Computed values

Q: What does MACE-MPA-0 (machine-learned potential) give for Mn3Ir4 (I4/mmm) (remark: without LO-TO splitting)?
A: The highest zone-center phonon is 249 cm-1.

Q: What does LDA give for monoclinic intermetallic RuAgCu2 (P2/m)?
A: The calculated band gap is 0.00 eV.

Q: What does r²SCAN give for tetragonal intermetallic VPd7 (I4/mmm) (biaxially strained by +2% in the (110) plane) (remark: doubtful: the average over energy may be far from the value at the Fermi level itself, and can even change the other way)?
A: The density of states within about 0.2 eV of the Fermi level is 0.940 states/eV per atom.

Task: estimate the r²SCAN result for tetragonal ScGaH4F2 (I4/mmm).
Answer: electron effective mass 1.26 m_e

Q: What does PET-OMat-S (machine-learned potential) give for tetragonal copper manganese chloride (Cu2MnCl4) (I-4)?
A: The lowest optical phonon at the zone centre (negative if imaginary) is 40.26 cm⁻¹.

Q: What does r2SCAN+D3(BJ) give for t-Se (remark: doubtful)?
A: The lattice constant a is 4.318 Å.
As measured, it has a = 4.36, c = 4.96 Å (γ).

Q: What does r2SCAN-L give for rhombohedral intermetallic ThBi (R-3m)?
A: The density of states within about 0.4 eV of the Fermi level is 1.124 states/eV per atom.

Q: What does GGA-PBEsol give for triclinic iron oxide (Fe9O10) (P-1) (remark: not the ground state)?
A: The density of states within about 0.4 eV of the Fermi level is 0.715 states/eV per atom, the spin polarisation near the Fermi level is -54.09 % and the largest spin moment on one atom is 3.619 μB.

Task: estimate the r²SCAN result for tetragonal strontium scandium tantalum oxide (Sr2ScTaO6) (P4/mmm) (+1% uniaxial deformation along [001]).
Answer: lattice constant a 4.038 Å, lattice constant c 8.256 Å, density 6.132 g/cm³, mean distance to the nearest neighbour 2.139 Å, shortest distance from Ta to its first shell of neighbours 1.953 Å and longest distance from Ta to its first shell of neighbours 2.019 Å

Task: estimate the GGA-PBEsol result for trigonal cadmium tin sulfide (Cd2SnS3) (P-3m1).
Answer: formation energy -0.51 eV/atom

Task: estimate the HSE result for tetragonal gold aluminum titanium selenide (AuAlTiSe4) (I-4).
Answer: calculated band gap 1.70 eV

Q: What does GGA-PBEsol give for Ag7Pt2 (I4/mmm)?
A: The formation energy is 0.01 eV/atom.

Task: estimate the PET-OMat-S+D3(BJ) (machine-learned potential) result for trigonal CsKTeF6 (P312) (applied [0001]–[11-20] shear of +3.6%).
Answer: energy relative to the unstrained cell 0.577 meV/atom and shear stress 0.223 GPa

Task: estimate the r²SCAN result for monoclinic titanium tin platinum sulfide (TiSnPt2S8) (C2/m).
Answer: volume 21.1 Å³/atom

Q: What does LDA+U give for monoclinic H4MnO2Cl2 (C2/m) (remark: not the ground state)?
A: The magnetic moment is 0.56 μB/atom.

Task: estimate the GGA-PBEsol result for tetragonal ZrSnSe2S2 (P-4) (biaxially strained by +0.8% in the (110) plane).
Answer: electron effective mass 0.66 m_e